Calculations on tetragonal Ra₂ScO₃Cl (space group P4/nmm) with HSE06 yield a calculated bandgap energy of 5.01 eV.

With r2SCAN, we obtain for cubic HfTiRuRh (space group F4̄3m) a mean Bader effective charge QB of Hf of 1.58 e, a mean Bader effective charge QB of Ti of 1.44 e, a mean Bader effective charge QB of Ru of -1.51 e and a mean Bader effective charge QB of Rh of -1.51 e.

Calculations on CsInAl2Br8 (space group R-3) with r2SCAN+rVV10 yield an electron effective mass in the ab plane of 0.46 m_0 and an electron effective mass me* along the c direction of 0.73 m_0.

With r2SCAN+rVV10, we obtain for rhombohedral PbPaBr₆ (space group R3̄) a μ0M of 0.042 T.

Calculations on Ti12In3Sb (space group Pmmm) with r2SCAN yield a ρ of 5.99 g/cm³.

With r2SCAN, we obtain for FeCoGe4 (space group I4/mcm) a mean Bader effective charge QB of Fe of 0.26 e, a mean Bader effective charge QB of Co of -0.27 e and a mean Bader effective charge QB of Ge of 0.00 e.

Calculations on marcasite-type cobalt diantimonide with r2SCAN yield a real part of the dielectric function at 633 nm of 23 and an absorptive part ε2 of the complex permittivity for 633 nm light of 22.

With r2SCAN+SOC, we obtain for hexagonal Hf₆FeAl₂ (space group P6̄2m) a MCA constant of 0.81 MJ/m³ and an E_MAE of 0.89 meV per magnetic atom.